{"compound": "In36IrTe18Se17", "space_group": "P3m1", "method": "r²SCAN+rVV10", "net moment [μB/atom]": 0.00}